DFT results

Crystal & Case & Functional & Remark & Result \\
\hline
amorphous Ga-Zn mixed oxide with a molar Ga-to-Zn ratio of 1:2 & O atom (of those within 4 Å) whose 1s level changes most at an O vacancy holding one H (charge -1; with two electrons trapped on metals) & r²SCAN ΔSCF & not checked against measurements; a learned potential made the glass; some sites may ionize in a larger cell; some sites include a lasting rearrangement of the glass; most sites are probably less stable than at charge +1 & 1-sigma scatter of the oxygen 1s core-electron binding energy shift (ΔCEBE) across 23 sites 0.33 eV \\
amorphous In-Ga mixed oxide with a molar In-to-Ga ratio of 1:5 & O atom (of those within 4 Å) whose 1s level changes most at an O vacancy holding one H (charge -1; with two electrons trapped on metals) & HSE06 ΔSCF on r²SCAN geometries & not checked against measurements; a learned potential made the glass; some sites may ionize in a larger cell; some sites aren't minima in HSE06; some sites include a lasting rearrangement of the glass; most sites are probably less stable than at charge +1 & 1-sigma scatter of the oxygen 1s core-electron binding energy shift (ΔCEBE) across 29 sites 0.53 eV \\
a-InGaZnO$_4$ (low density, 5.24 g/cc) & O atom (of those within 4 Å) whose 1s level changes most at an O vacancy holding one H (charge -1; with two electrons trapped on metals) & r²SCAN ΔSCF & not checked against measurements; a learned potential made the glass; some sites may ionize in a larger cell; some sites include a lasting rearrangement of the glass; most sites are probably less stable than at charge +1 & 1-sigma scatter of the oxygen 1s core-electron binding energy shift (ΔCEBE) across 30 sites 0.42 eV \\
amorphous mixed oxide of indium, gallium and zinc in the atomic proportions 2:1:2 & O atom (of those within 4 Å) whose 1s level changes most at an O vacancy (charge +2) & r²SCAN ΔSCF & not checked against measurements; a learned potential made the glass; some sites include a lasting rearrangement of the glass & 1-sigma scatter of the oxygen 1s core-electron binding energy shift (ΔCEBE) across 31 sites 0.46 eV \\